[DFT (r2SCAN)] Li3Eu2NbN4 in C2/c: mh* (8° from c*) = 22 m₀, hole effective mass along b = 22 m₀, effective mass of holes at 8° to the a-axis = 42 m₀
[r2SCAN+rVV10] Ac2 Pm1 Se6 Tl3 in C2/m, no. 12: effective hole mass along the ab-plane normal = 0.24 m₀, a-axis hole mass mh,a = 0.43 m₀, hole effective mass along b = 0.43 m₀
[r2SCAN+rVV10] Cs1 Li1 Mg1 S2 in C2/m, no. 12: hole effective mass along b = 1.5 m₀, mh* (17° from c*) = 5.9 m₀, effective mass of holes at 17° to the a-axis = 7.0 m₀
[r2SCAN+rVV10] I6 K2 Se1 in I4/m, no. 87: effective hole mass parallel to the ab plane = 0.71 m₀